Simulation summary

compound, space group, system, experiment, method, remark, γ_surf [J/m^2]
FeNiB2, "Pmc2_1, orthorhombic", "(010) slab, 7.8 Å thick film", -, PBEsol, -, 3.11
ZrO2, Pca21, "(100) surface, 5.2 Å film", "ZrO2 (monoclinic, P21/c): mean surface energy = 2.9 J/m² (surface enthalpy, hydrated surface, averaged over facets, calorimetry on nanoparticles)", r2SCAN, doubtful: it includes the strain energy of another functional's geometry, 1.33